Compound  Symmetry  System  Functional  Result
orthorhombic LuZrGe$_4$  Amm2  -  r2SCAN  formation energy -0.62 eV per atom
Ag4PbP10  R3m  -  r2SCAN  r2SCAN gap without the coupling 0.42 eV
tetragonal GdOs$_2$GeSi  I4mm  -  r2SCAN  electrons per atom (filled shells, Gd 5d) 2.1; band centre from the Fermi level (filled shells, Gd 5d) -2.91 eV; electrons per atom (filled shells, Gd 4f) 7.1; band centre from the Fermi level (filled shells, Gd 4f) -5.20 eV; electrons per atom (filled shells, Os 5d) 7.2; band centre from the Fermi level (filled shells, Os 5d) -2.58 eV
hexagonal Y$_6$FeSe$_2$  P$\bar{6}$2m  -  r2SCAN  volume 25.1 Å³ per atom
tetragonal Ca$_2$NiIr$_3$As$_4$  P$\bar{4}$m2  Mössbauer signal from 193Ir nuclei  r2SCAN  mean isomer shift against Ir metal 0.08 mm/s
Li2Mg2US6  C2/m  -  r2SCAN+SOC  valence spin splitting 0.00 meV; valence spin splitting coefficient α 0.00 eV Å; conduction spin splitting 0.00 meV; conduction spin splitting coefficient α 0.00 eV Å
cubic Ca$_6$Ge$_2$NF  Fm$\bar{3}$m  -  r2SCAN  gap slope with pressure -23.8 meV/GPa; computed gap slope with log volume 1.28 eV; computed least direct gap slope with log volume 1.28 eV; hydrostatic bulk modulus 53.8 GPa
rhombohedral YSc$_2$Pd$_4$In  R$\bar{3}$m  -  r2SCAN  field gradient Vzz (In) 0.46 ×10²¹ V/m²; field gradient's asymmetry (In) 0.00; quadrupole coupling size (In) 8.65 MHz; highest NQR line (In) 1.44 MHz
tetragonal CaGa$_2$Al$_4$  P4$_2$/mnm  -  r2SCAN  absorption of a small sphere in water (400 to 700 nm) 7.6 μm²/μm³; absorption of a small sphere in water (700 to 1350 nm) 2.3 μm²/μm³
monoclinic K$_2$Tl$_2$SnBr$_6$  C2/m  -  r2SCAN+rVV10  computed least direct gap with spin-orbit coupling 2.54 eV
triclinic CaCr$_2$(PO$_4$)$_2$  P$\bar{1}$  -  r2SCAN+U  elastic constant (C44) 50.0 GPa; elastic constant (C55) 37.7 GPa; elastic constant (C66) 36.3 GPa; elastic constant (C14) 0.0 GPa; elastic constant (C15) -10.5 GPa; elastic constant (C16) 0.9 GPa
tetragonal ThCr$_2$Si$_2$  I4/mmm  -  r2SCAN  resistivity times mean free path along worst axis 37.7 ×10⁻¹⁶ Ω m²